First-principles data

rhombohedral Ca4PtO6 in R-3c, No. 167, neutral v_Pt center, Pt-rich conditions / DFT (r2SCAN) / formation energy before geometry optimization: 7.46 eV
tetragonal ScNiC2 in P4/nmm, No. 129, neutral v_Sc center, Sc-rich conditions / DFT (r2SCAN) / formation energy before geometry optimization: 5.48 eV